Calculated properties

Al3NP2 (P3m1), -0.8% biaxial strain in the (11-20) plane by PBEsol (remark: without LO-TO splitting) -> highest zone-center phonon 677 cm-1
cubic NbC, uniaxially strained by -0.75% along [001] by SevenNet-0 (machine-learned potential) -> energy relative to the unstrained cell 1.064 meV/atom, uniaxial stress, positive in tension -4.059 GPa